Calculated properties

We ran r²SCAN on the (213) surface of CuSiP2 (I-42d, #122) and found that its surface energy is 0.90 J/m2.